Simulation summary

Compound, Space group, Functional, Remark, Debye temperature derived from elastic moduli [K]
trigonal CuLaMgP2, P3m1, PBEsol, -, 374.3
monoclinic HgAg2SiS3Te, Cm, PBEsol, -, 194.3
Pt5Ga, C2/m, PBEsol, -, 245.0
orthorhombic HfNb2TaN4, Pmm2, PBEsol, -, 634.6
ZrTa2Nb2, C2/m, PBEsol, -, 236.1
trigonal AuGeBi, P3m1, r²SCAN, -, 98.60
tetragonal ordered Mg0.5Cd0.5O, I-42d, PET-MAD-S 1.6 (machine-learned potential), -, 342.8
NaAg3Br3I, P4/mmm, PET-OMAD-S (machine-learned potential), -, 155.6
GdMoN3, Cmcm, r²SCAN, -, 440.7
orthorhombic AgPd2Sr2, Immm, PBEsol, -, 217.3
orthorhombic Nb2V2CN3, Amm2, PBEsol, -, 819.4
orthorhombic AlGaB2P4, Amm2, PET-OMAD-S (machine-learned potential), -, 599.4
monoclinic ScGaK2O4, P2/m, HISS+SOC, -, 571.5
orthorhombic ordered GaP0.6As0.4, Imm2, GFN1-xTB (tight binding), -, 335.4
LiCuInAlSe4, I-4, PET-OMat-S (machine-learned potential), -, 244.4
orthorhombic Mn3MgSTe3, Amm2, PBEsol, not the ground state, 183.7
Ge2Sn2S3Se, Pm, PBEsol, -, 280.4
monoclinic ordered Ti2In0.5Ga0.5, C2/m, PBEsol, -, 399.2
orthorhombic B4P2AsSb, Amm2, PET-OMat-S (machine-learned potential), -, 679.7
tetragonal AlGa2In2As5, I-4m2, PBEsol, -, 293.3
rhombohedral SnZnCuBa, R3m, PBEsol, -, 189.8
orthorhombic MgSO4, Cmcm, PBEsol, -, 606.3
orthorhombic Al4Ni2ScCa, Amm2, PBEsol, -, 485.9
orthorhombic ZnRb2O2, Ibam, PBEsol, -, 191.8
rhombohedral SnCsP, R3m, PBEsol, -, 200.3
tetragonal MgLa2Ca, P4/mmm, PBEsol, -, 193.3
MgWRh2, P4/mmm, WC, -, 398.0
orthorhombic Pd2Nb5Zr3, Amm2, PET-MAD-S 1.6 (machine-learned potential), -, 213.7
tetragonal In2Rh, P4/mmm, BEEF-vdW, -, 252.6
triclinic Ga3AlIn2Sb6, P1, MACE-MPA-0 (machine-learned potential), -, 218.5
tetragonal NbFr2SeI5, I4mm, PBEsol, -, 96.32
monoclinic Al2InNP2, Cm, SevenNet-0 (machine-learned potential), -, 384.5